Computed values

harmonic transition-state theory on r2SCAN+rVV10//rev-vdW-DF2 run on conversion of the ring species cyclo[CH2CH2CH2CH2CH]* to cyclo[CH2CH2CH2CHCH]* with release of H* onto Hf/N-terminated HfN(100) (remark: the same calculation in rev-vdW-DF2 missed its lab check on barriers) finished: log10 of the forward rate coefficient in s⁻¹ at 200 °C = 2.7, log10 of the forward rate coefficient in s⁻¹ at 300 °C = 4.6, log10 of the forward rate coefficient in s⁻¹ at 400 °C = 5.8, log10 of the backward rate constant in site⁻¹ s⁻¹ at 300 °C and unit coverages = 2.4
GGA-PBEsol run on Ruddlesden-Popper Sr4Ti3O10 with 2 Ba for Sr in 2 formula units, lowest arrangement found, stress-free, space group Cm, the ideal Ruddlesden-Popper cell's axes a ≤ b, single domain at 0 K and fixed strain (remark: the same calculation in r2SCAN+rVV10 missed its lab check; a very soft mode makes the permittivity uncertain along one axis; functionals disagree over twofold along one direction; functionals disagree on whether it's polar; the cell is polar, so this may be a frozen ferroelectric's response) finished: isotropic average of the static dielectric tensor = 365, static dielectric tensor component εaa = 530, b-axis static dielectric constant = 530, static dielectric constant along c = 43.3
PBEsol ΔSCF on r2SCAN+rVV10 geometries run on SiO2(101) (α-cristobalite, single SiOH: 4.9 nm⁻²), C atom (in C2H6ClO3Si; bonded to 3 H and O) of the adsorbed product of the step O-SiMe2Cl* + O3 → O-SiMeCl(OOOMe)* (earlier: SiMe2Cl2 binds at O-H and loses Cl as HCl), θ = 0.61 nm⁻² (remark: not checked against measurements; the product may have lower forms) finished: core-level C 1s binding-energy shift (relative to C bonded to 3 H and Si in gaseous SiMe2Cl2) = 1.64 eV
r²SCAN run on amorphous indium gallium zinc oxide with an atomic ratio of In:Ga:Zn = 2:3:1, O atom (bonded to 3 In; 3.52 Å from the defect) at an O vacancy (charge 0; the missing O was bonded to 2 In and 2 Ga; nearest metals Ga at 1.6 Å, In at 1.8 Å, In at 2.5 Å, Ga at 2.8 Å and Zn at 2.9 Å) (remark: not checked against measurements; a learned potential made the glass; with the core hole its sign may differ) finished: initial-state O 1s core-level shift (CLS) from the mean O binding energy in the defect-free film = -0.16 eV, O 1s BE shift (initial state only, same atom, defective minus pristine) = 0.38 eV
r2SCAN+rVV10 on rev-vdW-DF2 geometries run on clean Co(0001), ordered monolayer of the alcohol C12H26O (R-OH → RO* + ½ H2, R = dodecyl), 1-molecule cell, 4.76 molecules/nm² (remark: not checked against measurements) finished: energy of reaction per attached molecule starting from the unfunctionalised substrate and the gas (negative if downhill) = -1.95 eV, bare-substrate work function = 5.12 eV
PBEsol on r2SCAN geometries run on additional antimony atom in the amorphous Ru80P20 matrix, geometry-optimized from the largest cavities, site average (remark: the same calculation in r2SCAN missed its lab check; a learned potential made the glass; other atoms move most in some hops; single hops understate the barrier to diffusion) finished: migration barrier of the lowest-energy single hop, relative to its starting site = 1.59 eV
HSE run on wurtzite ZnO (space group P63mc), Pt migration by the interstitial mechanism, path: the lowest for long-range travel within one plane, charge 0 (remark: a rival form or path lies close; not checked against measurements) finished: migration volume (positive if pressure raises the barrier) = -0.1 Å3, ∂Em/∂ε_biax in the (001) plane, tensile strain positive = -61 meV/%, (∂Em/∂ε)_min over orientations, uniaxial stress along [100], tension positive = -41 meV/%, (∂Em/∂ε)_max over orientations, uniaxial stress along [100], tension positive = 1 meV/%
DD-RSH-CAM run on TiZrPb2O6 (space group #160), Pd at an interstitial site finished: nearest-neighbour distance dNN of Pd (neighbour: O), charge +4 = 1.97 Å, nearest-neighbour distance dNN of Pd (neighbour: O), charge +3 = 2.00 Å, nearest-neighbour distance dNN of Pd (neighbour: O), charge +2 = 2.00 Å, nearest-neighbour distance dNN of Pd (neighbour: O), charge +1 = 2.18 Å, nearest-neighbour distance dNN of Pd (neighbour: O), charge 0 = 2.13 Å
r²SCAN run on SiC (space group #186), 6H, uniaxial tensile stress along [0001] finished: length of the most stretched Si–C bond at 12.5% tensile strain = 2.150 Å, length of the most stretched Si–C bond at 15% tensile strain = 2.234 Å, length of the most stretched Si–C bond at 15.7% tensile strain = 2.259 Å, length of the most stretched Si–C bond at 16.2% tensile strain = 2.279 Å, length of the most stretched Si–C bond at 16.9% tensile strain = 2.309 Å, length of the most stretched Si–C bond at 17.5% tensile strain = 2.335 Å
r2SCAN ΔSCF run on GaN, complex of B replacing Ga and S replacing N, charge +1, atom: B with 3 N at 1.59 to 1.60 Å and 1 S at 2.08 Å, part of the defect (remark: such values missed their lab check, which had only other elements) finished: B 1s XPS chemical shift vs. B on the Ga site (q = 0) = 0.49 eV, initial-state contribution to the B 1s core-level shift relative to substitutional B on the Ga site in charge state 0 = 0.51 eV, final-state screening term in ΔEB(B 1s) relative to B_Ga(q = 0) = -0.02 eV
r2SCAN+rVV10 run on CaF2(111), ligand transfer F* + SiHCl(CH3)2 → Cl* + SiHF(CH3)2, which hands Cl to a top Ca atom (originally bonded to 7 F), 1.52 nm² cell finished: Bader charge of the reacting Ca atom at the transition state = 1.69 e, Bader charge of the reacting F atom at the transition state = -0.90 e, Bader charge of the reacting Si atom at the transition state = 2.96 e, Bader charge of the reacting Cl atom at the transition state = -0.78 e
r2SCAN on r2SCAN+rVV10 geometries run on clean bixbyite In2O3(111) surface, intact adsorbed MoF6, θ = 0.56 nm⁻² (remark: partly dissociated, with a bond stretched by over 18%; at best metastable, as a reacted form is lower; a bond of the surface opens) finished: adsorbate-induced vacuum level shift relative to the adsorbate-free surface = 0.87 eV